[ωB97X-D3(BJ)] ligand-exchange pathway from RuOF4 + Al(CH3)2Cl to RuOClF3 + Al(CH3)2F in the gas phase: TS entropy at 298 K and 1 bar relative to separated reactants (singlet pathway, step 1 of 2) = -171.8 J/(mol K), change in zero-point energy from the free reactants to the transition state of step 1 of 2 on the singlet surface = 3.2 kJ mol⁻¹
[DLPNO-CCSD(T)/CBS//B3LYP-D4 plus ωB97M-V/SMD solvation] HF2⁻-induced Si–Si cleavage of SiH2(SiH3)-SiH3 in water (cluster model for Si), no further explicit waters, etchant at 1 mol/L, associative path (remark: this method missed its lab check; the change with temperature is unreliable; with so few waters the barrier may be far off): log10 of the pseudo-first-order Eyring rate constant per bond in s⁻¹ at 80 °C and 1 mol/L etchant = -0.2
[DFT (r2SCAN)] amorphous InGaZnO_x (In/Ga/Zn molar ratio 1/2/1), Zn atom (bonded to 4 O at 1.87 to 2.06 Å), defect-free, quenched sample 7 (remark: such values missed their lab check; a learned potential made the glass): ⁶⁷Zn C_Q = -20.2 MHz, quadrupolar asymmetry parameter ηQ = 0.78
[optB88-vdW on rev-vdW-DF2 geometries] clean (10-10) facet of GaN, ordered monolayer of the carboxylic acid C13H26O2 (R-COOH → RCOO* + H*, R = dodecyl, H* on a surface anion), 2.43 molecules per nm², 2 per cell (remark: this kind of calculation missed its lab check; such changes were mostly too negative): work function change upon coating (vacuum level shift, no band bending) = -1.06 eV